First-principles data

Task: estimate the TASK result for Li$_5$Cu intermetallic [Amm2, #38].
Answer: calculated VBM–CBM gap 0.00 eV

Measurements on bulk Ga0.5In0.5As (alloy, F-43m) find a band gap of 0.81 eV.
Task: estimate the r²SCAN+D3(BJ)-ATM result for the (100) surface of InGaAs$_2$ (indium gallium arsenide) [P$\bar{4}$m2, #115] (14.5 Å film).
Answer: calculated VBM–CBM gap 0.88 eV